Formula	Space group	System	Theory	Remark	Result
In₄Sn₃O₁₂	P1̄, No. 2	-	r2SCAN+rVV10	-	net magnetization 0.00 μB per atom
AgZnGaS₃	I4̄2d, No. 122	-	r2SCAN	-	V/N 20.8 Å³/atom
Ni₅B₂(3 1 1̄) surface	C2/c, No. 15	NM calculation	r2SCAN	-	surface formation energy 2.68 J/m²
V₇Zn	R3̄m, No. 166	-	r2SCAN	-	shear modulus 54 GPa; modulus of elasticity 144 GPa
CaSn₂O₃	Pnma, No. 62	Sn vacancy defect (VSn)	the study of a defect in DD-RSH-CAM (with r2SCAN+rVV10's lattice and size correction)	-	defect acceptor ionization energy EA − EV from DD-RSH-CAM 0.70 eV; DD-RSH-CAM depth of the defect's deepest level from the nearer band edge 1.06 eV
Er3CuGeS7	P63	-	HSE06	4f levels left out	computed E_gap 2.76 eV
Cu₂MgSnTe₄	I4̄2m, No. 121	carriers: holes	HSE06 with spin-orbit coupling where it matters, averaged at 300 K, over all directions	-	average hole effective mass (HSE06) 0.47 m0
ordered Mg₀.₅Hg₀.₅Te	R3m, No. 160	-	HSE06	-	computed E_gap 0.98 eV
ZnTi₅N₆	C2/m, No. 12	-	r2SCAN+rVV10	-	formation enthalpy -1.69 eV per atom
YZrFe₄	F4̄3m, No. 216	-	r2SCAN	-	B0 118 GPa
HfPd₄In₃(0 0 1) surface	I4/mmm, No. 139	-	r2SCAN	-	E_vac − EF 3.57 eV
TaBe(1 0 0) surface	Cmcm, No. 63	-	PBEsol	-	surface formation energy 2.97 J/m²